Computed values

formula	system	functional	remark	Zr 3d5/2 core ionization energy (relative to the vacuum level of the surface with no adsorbate, calibrated using one experimental peak) [eV]
bare (-111) surface of monoclinic ZrO<sub>2</sub>	surface Zr atom (bonded to 5 O, and to F of the adsorbate; 1.0 Å below the adsorbate-free surface's top heavy atom) beside reacted NF3 (split into NO (with O from the slab, with no bond to the surface) and 3 × F (on Zr)), 0.75 nm⁻² coverage	HSE06 ΔSCF on r2SCAN+rVV10 geometries	its lab check passed, but had no case like this; its calibration, in a metal, may not carry over; other products may be lower; less sure for a transition metal in a compound	187.20